According to HSE, a near-interface V_As in a pseudomorphic Al0.25Ga0.75As/GaAs(001) heterostructure (5.0 Å from interface 1 on the Al0.25Ga0.75As side, at a site with 1 Al and 3 Ga nearest neighbours) (remark: one site in one model; a metastable level; this method missed its lab check) has a (+3/+2) charge transition level above the VBM of GaAs of 0.03 eV, an Ec − E(+3/+2), GaAs of 1.21 eV, a (+3/+2) charge transition level above the VBM of Al0.25Ga0.75As of 0.17 eV and an Ec − E(+3/+2), Al0.25Ga0.75As of 1.40 eV. According to HSE, a near-interface oxygen vacancy in the Al2O3/Ga-terminated GaAs(001) stack (1.3 Å into the amorphous Al2O3 from interface 2, the lower cation-terminated (001) face of GaAs against Al2O3, at a site bonded to 2 Al + 1 Ga) (remark: one site in one model; not converged with the cell's size; a lower structure may be missing; this method missed its lab check) has a (+2/+1) charge transition level above the VBM of GaAs of 0.67 eV, an Ec − E(+2/+1), GaAs of 0.57 eV, an ε(+2/+1) − E_VBM, a-Al2O3 of 3.43 eV and a conduction band minimum of amorphous Al2O3 minus the (+2/+1) charge transition level of 2.01 eV. According to HSE, an O vacancy near the interface of HfO2 on Ga-terminated GaAs(001) (2.3 Å into the amorphous HfO2 from interface 2, the lower cation-terminated (001) face of GaAs against HfO2, at a site bonded to 3 Hf) (remark: one site in one model; one charge is only metastable; the defect moves or rebonds away from this site; a charge may be bound only by the small cell; this method missed its lab check) has a (+1/0) charge transition level above the VBM of GaAs of 2.25 eV, an Ec − E(+1/0), GaAs of -1.00 eV, an ε(+1/0) − E_VBM, a-HfO2 of 4.43 eV and a conduction band minimum of amorphous HfO2 minus the (+1/0) charge transition level of 1.12 eV.